## Te3 Zr1 (P21/m), atomically thin sheet, thickness of 2 layers
HSE06+D3(BJ) results
remark: doubtful
work function: 4.88 eV

## As4 Bi1 La5 (I4/mmm), (110) face, t_film = 6.2 Å
DFT-HSE06 results
calculated band gap: 0.32 eV

## Co1 Fe1 Mn14 (P4/mmm)
DFT-r2SCAN results
remark: doubtful: two programs disagree under PBEsol
density of states within about 0.4 eV of the Fermi level: 0.856 states/eV per atom

## Ga1 In1 Pd4 Sr2 (C2/c)
DFT (LDA) results
density of states within about 0.4 eV of the Fermi level: 0.369 states/eV per atom

## Cd1 Hg6 S2 Se1 Te4 (Cm)
DFT-HSE06 results
volume: 31.5 Å³/atom

## Al1 As2 In3 P2 (Amm2), N replacing As, site fraction 1/8
HISS results
calculated widest gap near the Fermi level: 1.257 eV
calculated gap between filled and empty levels: 1.257 eV

## Mo3 Ta1 Ti2, (110) thin film, approximately 9 Å thick
HISS results
work function: 4.77 eV

## Mg1 Se5 Te2 Zn6 (R3m), Sb replacing Zn (site 2 of 6), site fraction 1/18
DFT-HSE06 results
substitution energy: 2.88 eV

## Sc6AsS5 (C2/m), (010) surface, 5.5 Å film
DFT-r2SCAN results
surface energy: 1.13 J/m2

## In2 Mg1 Po4 (I-42m), (101) face, t_film = 17.1 Å
r²SCAN+D3(BJ)-ATM results
electron affinity: 4.43 eV

## Cd2 Mg4 S1 Se6 Te1 Zn2 (Cm)
DFT-PBEsol results
mean electron effective mass: 0.12 m_e

## Cd1 Hg4 S1 Se4 (Imm2), (010) face, t_film = 6.5 Å
DFT-PBEsol results
electron affinity: 4.63 eV